Calculated properties

ordered Mg₀.₇₅Hg₀.₂₅O (space group #47) by r2SCAN-L => directionally averaged hole effective mass (harmonic mean) 1.116 m0
ordered Mo₃Sn₀.₅Ge₀.₅ (space group #200) by r2SCAN => density of states within about 0.4 eV of the Fermi energy 0.501 states/eV per atom, isotropic shear modulus μ (Hill approximation) 117.8 GPa, Hill Young's modulus EH 303.5 GPa, largest normal-mode wavenumber at the simulation cell's Brillouin-zone center 251.5 1/cm, energy of mixing ΔE_mix (reference states: Mo₃Ge and Mo₃Sn, both in space group Pm3̄n) 18.62 meV/atom, Poisson's ratio (Hill) 0.289
SrMg₂InSn (space group #107), +1.8% [110]/[001] shear strain by HSE06 => computed bandgap 0.00 eV
InAl2 (space group C2/m) by PBEsol => volume 19.4 Å³/atom